DFT results

Crystal	Space group	Case	experiment	Functional	Remark	Result
WVS4	-	neutral sulfur monovacancy (next to 2 V and 1 W) in a sheet, 36-atom cell	-	GGA-PBEsol	-	work function Φ 5.65 eV
In2AlN3	Cmc21	neutral native indium interstitial, 24-atom cell, from the pure elements	-	GGA-PBEsol	-	formation enthalpy 7.79 eV
TiCoSi	Pnma	-	-	PET-OMat-S (machine-learned potential)	-	cell volume per atom 13.0 A^3/atom
hexagonal tungsten silicide	-	-	-	HSE06	-	calculated smallest valence-to-conduction band gap at the same k-point 1.200 eV
YAl4N5	C2/m	(100) surface, 8.7 Å film	-	r²SCAN	-	surface energy 2.60 J/m²
Sr (strontium)	Im-3m	(311) surface, 5.1 Å film	-	PET-OMAD-S (machine-learned potential)	-	surface energy 0.36 J/m²
Li2HfF6 (lithium hexafluorohafnate)	P-31m	neutral hafnium-on-lithium antisite, 27-atom cell	-	MS2	-	total spin magnetic moment of the cell 1 μB; maximum spin magnetic moment on a single atom 0.343 μB
Sn2Si5Ge7	Cm	B substituting for Si (site 3 of 3), 1 in 10	-	GGA-PBEsol	doubtful: it relaxed to a cell whose proportions differ from the given one's by over 8%	calculated highest occupied to lowest unoccupied eigenvalue gap 0.000 eV
lonsdaleite (carbon)	-	-	C (diamond, Fd-3m): band gap 5.48 eV (298 K)	SCC-DFTB+LJ (tight binding)	-	calculated electronic band gap 6.55 eV
β-trisilicon tetranitride	-	oxygen incorporated on the nitrogen sublattice (site 1 of 2), 1 in 16	-	vdW-DF-cx	doubtful: it includes the strain energy of another functional's geometry	substitution energy E_sub 1.40 eV
L12 TaCo3	Pm-3m	(111) surface, 6.3 Å film	-	GGA-PBE	-	surface energy 2.77 J/m²
ordered Ta0.5Nb0.5C	P4/mmm	(110) surface, 4.5 Å film	-	LDA	-	density of electronic states g(E) within roughly 0.2 eV on either side of the Fermi level 0.405 states/eV per atom
BaNCSCl	P21/m	(010) surface, 9.1 Å film	-	PBE0@PBE	-	CBM depth below vacuum 0.81 eV
rock-salt LaSe	Fm-3m	(001) surface, 9.2 Å film	-	GGA-PBEsol	-	density of electronic states g(E) within roughly 0.2 eV on either side of the Fermi level 0.522 states/eV per atom
NbN (niobium(III) nitride)	-	(10-10) surface slab, about 10 Å thick	-	LDA	-	density of electronic states g(E) within roughly 0.2 eV on either side of the Fermi level 0.536 states/eV per atom
ordered Cd0.5Hg0.5Se	P3m1	(11-20) surface, 4.3 Å film	-	GGA-PBE	-	CBM depth below vacuum 3.62 eV
D023 zirconium trialuminide	I4/mmm	(100) surface, 4.0 Å film	-	r²SCAN	doubtful: it includes the strain energy of another functional's geometry	surface energy 1.81 J/m²
Ga2AlAs2Sb	Pmn21	(100) surface, 6.2 Å film	-	HSE06@PBE	-	VBM depth below vacuum 5.28 eV
PdNiGe	P3m1	(11-20) surface, 4.1 Å film	-	GGA-PBE	-	surface energy 1.18 J/m²
BiSbSe3	Pnma	(100) surface, 17.4 Å film	-	optB86b-vdW	-	VBM depth below vacuum 5.47 eV
AuAg2	P-3m1	(10-11) surface, 7.2 Å film	-	revPBE	doubtful: it includes the strain energy of another functional's geometry	surface energy 0.57 J/m²
monoclinic AlGaO3	C2/m	(100) surface, 17.7 Å film	-	GGA-PBEsol	-	surface energy 0.56 J/m²
BaSrHfZrO6	Pmmm	-	-	optB88-vdW	doubtful: the cell and its end members may not have kept one structure	excess enthalpy over a mechanical mixture of P4/mmm BaSrHf2O6 and P4/mmm BaSrZr2O6 0.241 meV atom⁻¹
ZrSnSe3S	-	two-dimensional crystal	-	GGA-PBEsol	-	work function Φ 6.00 eV